Calculated properties

Si-C bond rupture in the SiF₃-C₂H₅ model cluster by HF₂⁻(aq), representing a pristine or plasma-processed low-k film, 3 further explicit waters, etchant at 1 mol/L, associative path / DLPNO-CCSD(T)/CBS//B3LYP-D4 plus ωB97M-V/SMD solvation (remark: this method missed its lab check) / ΔG of the product complex vs. separated reactants (25 °C): -100.4 kJ/mol
zinc-blende Si₀.₅Ge₀.₅, interstitial Mn, an ordered alloy, charge +2, spin 5/2, about Td symmetry, nucleus: Si with 4 Ge at 2.40 Å, 4.63 Å from the atom with the most spin, mean of 12 alike / PBEsol on HSE06 geometries / net spin within the atom's Voronoi cell: 0.009 electrons
monoclinic ZrO2 (P21/c), C on O's site, threefold O site, charge -2, no free-carrier scattering, averaged over directions / r2SCAN + T-matrix and Boltzmann transport (remark: this method missed its lab check on dopants that give free carriers; the defect's scattering is probably a little low; the host's anharmonic force constants fit less well than usual) / kL (300 K, defect conc. 1e17 cm⁻³): 10.8 W/m·K / κph (T = 300 K, n_def = 1 × 10¹⁸ cm⁻³): 10.8 W/m·K / lattice thermal conductivity at room temperature for a defect concentration of 1 × 10¹⁹ cm⁻³: 10.6 W/m·K / κL at room temperature with 1 × 10²⁰ defects/cm³: 9.52 W/m·K / lattice thermal conductivity (LTC) with 1 × 10^21 defects/cm^3 at room temperature: 6.03 W/m·K
gas-phase protolysis Pt(CH3)(cod)(OH) + H2O → Pt(cod)(OH)2 + CH4, cod: 1,5-cyclooctadiene / ωB97X-D3(BJ) / activation entropy at 298 K and 1 bar relative to the separated reactants on the singlet surface: -159.6 J/(mol K) / zero-point energy of the singlet transition state relative to the separated reactants: -4.0 kJ/mol